First-principles data

cubic calcium fluoride (111)/orthorhombic potassium cuprate(III) (010) interface by r2SCAN+rVV10 => work of separation per unit area 0.16 J/m^2, minimum interfacial distance 2.68 Å, interface dipole Δ 0.33 eV